Computed values

formula  symmetry  method  magnetic moment [μB/atom]  experiment
MnNi5Pt6  #65  r2SCAN  0.89  -
Ra2EuWO6  #225  r2SCAN  0.70  -
CsYUSe5  #63  r²SCAN+rVV10  0.00  -
ZrTi5  #65  r2SCAN  0.00  -
Y6IrSn2  #189  r2SCAN  0.19  -
AmZrO3  #62  r2SCAN  0.00  -
Fe4AgAl5  P4/mmm  r2SCAN  0.00  -
GdNiGeSi  #63  r2SCAN  0.00  -
Rb2KUO4  C2/m  r²SCAN+U  0.00  -
K3RuO4F  I4/mcm  r2SCAN  0.00  -
MnPt6Al  P4/mmm  r2SCAN  0.58  -
Y3ScMg4  P4/mmm  r2SCAN  0.01  -
Sc5ZrIn4  #47  r2SCAN  0.14  -
Cs2Sr2IrO6  #12  r2SCAN  0.00  -
Cs3Rb2IrO6  C2/m  r2SCAN  0.17  -
FeCoAlSi  #216  r2SCAN  0.00  -
ScV2Al4  #139  r2SCAN  0.00  -
Co2Pt  #8  r2SCAN  1.41  -
RbRhIO6  P312  r2SCAN  0.11  -
Cs4NiAs2  #166  r²SCAN+rVV10  0.00  -
cubic Laves phase GdAl2  -  r2SCAN  2.52  saturation moment per atom 2.33 μB (C15)
TlCdPuCl6  P-31c  r²SCAN+rVV10  0.56  -
Ti6Fe5Ge  #71  r2SCAN  0.22  -
Ag2FeSbO6  P21/c  r²SCAN+U  0.00  -